DFT results

According to r2SCAN, the (001) surface of IrGa3 (space group P42/mnm) (ending in half a plane of Ga over IrGa, from the bulk band edges) has an ionization potential (IP) of 4.08 eV.
According to r2SCAN, the (001) surface of BeCdSi2P4 (space group I-4) (ending in half a plane of P over BeSi, from the bulk band edges) has an ionization potential (IP) of 6.11 eV.
Experiment gives GaAs (F-43m) an ionisation energy of 5.4 eV (clean surface prepared in UHV, approximate). At the r2SCAN level, the (21-30) face of 2H-GaAs (GaAs termination above GaAs, from the bulk band edges) shows an ionization potential (IP) of 4.99 eV.
According to r2SCAN, the (001) face of Nb2O2F3 (space group No. 15) (F termination above O, from the bulk band edges) has an ionization potential (IP) of 4.22 eV.
At the r2SCAN level, the (0001) face of Ba3Ta6Si4O26 (space group No. 189) (Ba3O3 termination above 6 O, from the bulk band edges) shows an ionization potential (IP) of 3.70 eV.
According to HSE06, the (010) face of BaSrLaBiO6 (space group No. 2) (O termination above O and Sr, from the bulk band edges) has an ionization potential (IP) of 6.62 eV.
At the HSE06 level, the (30-1) surface of CdZnS2 (space group Cm) (ending in S over Cd2Zn2S3, from the bulk band edges) shows an ionization potential (IP) of 6.63 eV.
At the r2SCAN+rVV10 level, the (001) face of CdSnSbP (space group No. 9) (a half-occupied layer of SbP termination above CdSn, from the bulk band edges) shows an ionization potential (IP) of 4.89 eV.
According to HSE06, the (100) face of CaSeO4 (space group No. 64) (O termination above CaSeO2, from the bulk band edges) has an ionization potential (IP) of 9.10 eV.
According to r2SCAN, the (110) face of TiSnO4 (space group No. 65) (O termination above Ti, from the bulk band edges) has an ionization potential (IP) of 7.91 eV.
At the r2SCAN+rVV10 level, the (010) face of Cs2Ge2Se5 (space group No. 15) (Se termination above 2 Se, from the bulk band edges) shows an ionization potential (IP) of 5.12 eV.
In the lab, SnO2 (P42/mnm) shows an ionisation energy of 7.9 eV (valence band maximum relative to vacuum). At the r2SCAN level, the (110) face of α-PbO2-type SnO2 (space group No. 60) (O termination above Sn, from the bulk band edges) shows an ionization potential (IP) of 7.98 eV.
At the r2SCAN level, the (100) face of orthorhombic Ru2Si3 (Si termination above Si and Ru, from the bulk band edges) shows an ionization potential (IP) of 5.07 eV.
At the r2SCAN+U+rVV10 level, the (21-30) face of CsNiCl3 (space group No. 194) (Cl termination above Cl, Cs and Cl, from the bulk band edges) shows an ionization potential (IP) of 7.00 eV.
At the r2SCAN level, the (110) face of Al2Si2O7 (space group No. 15) (O (out of SiO) termination above Si (out of SiO) and O, from the bulk band edges) shows an ionization potential (IP) of 8.27 eV.
According to HSE06, the (011) face of BaSnS3 (space group No. 62) (S termination above Sn, from the bulk band edges) has an ionization potential (IP) of 6.13 eV.